Within GW (G0W0 from r2SCAN), PbTa2O6 in C2/m is found to have a calculated E$_{g}$^dir of 5.246 eV.
Within PBEsol, Nb$_{3}$CrC$_{4}$ in Pm$\bar{3}$m, cubic ((001) in-plane biaxial strain of +2%, no out-of-plane cell relaxation) is found to have a density of states within about 0.2 eV of the Fermi energy of 0.358 states/eV per atom, a spin polarization P close to the Fermi level of 1.11 %, a largest atomic spin magnetic moment of 1.985 Bohr magnetons, an energy relative to the unstrained structure of 19.82 meV/atom and an avg. in-plane stress (+ = tension) of 14.25 GPa.
PtSeTe in C2/m, monoclinic was studied in rVV10, where its lowest ω$_{opt}$(Γ) (< 0 if imaginary) equals 70.11 cm-1.
LaYCu2S4 in P-3m1 (+1.5% biaxial strain in the (11-20) plane) was studied in WC, where its mean atomic volume equals 27.2 A^3/atom.
RhPt$_{2}$Sn in P4/mmm, tetragonal was studied in WC, where its calculated electronic band gap equals 0.00 eV.
Within PBEsol, In$_{2}$O in P6$_{3}$mc, hexagonal is found to have a ΔH$_{f}$ of -0.67 eV atom⁻¹.
ordered MgAsS$_{2}$Br$_{0.5}$Cl$_{0.5}$ in Cm, monoclinic was studied in HSE06 (remark: doubtful), where its electron effective mass m* equals 0.41 m₀.
CsAg$_{2}$Cl$_{3}$ in Immm, orthorhombic was studied in LDA, where its calculated E$_{g}$^dir equals 2.001 eV.
Within PBEsol, ordered In$_{0.6}$Ga$_{0.2}$Al$_{0.2}$As in R3m, rhombohedral is found to have a bulk modulus B of 60 GPa.
Cs$_{2}$TeI$_{3}$Cl$_{3}$ in Fmm2, orthorhombic was studied in PBEsol, where its mean atomic volume equals 38.5 A^3/atom.
Within optB88-vdW, Ag2ZnSn in I-4m2 is found to have a density of states within about 0.2 eV of the Fermi energy of 0.358 states/eV per atom and a mean magnitude of the group velocity on the Fermi surface of 9.764 10⁵ m/s.
Within LDA, Sr2Y2NaAgSe6 in Amm2 (remark: doubtful: it includes the strain energy of another functional's geometry) is found to have a ΔH$_{f}$ of -1.60 eV atom⁻¹.
ordered Cd$_{0.5}$Zn$_{0.5}$S$_{0.625}$Se$_{0.375}$ in P3m1, trigonal (lattice fixed to that of Mg$_{4}$Zn$_{4}$S$_{5}$Se$_{3}$) was studied in SCAN+rVV10, where its calculated E$_{g}$^dir equals 1.113 eV.
ordered Mg$_{0.2}$Hg$_{0.8}$Se$_{0.4}$Te$_{0.6}$ in I$\bar{4}$m2, tetragonal was studied in r2SCAN (remark: doubtful: the gap is so narrow that the bands may be crossed or inverted), where its calculated E$_{g}$^dir equals 0.025 eV.
Within PBEsol, Ag2CaSnSe4 in I-42m (remark: doubtful) is found to have a directional harmonic mean hole mass ⟨1/m$_{h}$*⟩⁻¹ of 0.281 m₀.
Within LDA, HfScAu8Zn2 in P-1 is found to have a density of states within about 0.4 eV of the Fermi energy of 0.326 states/eV per atom.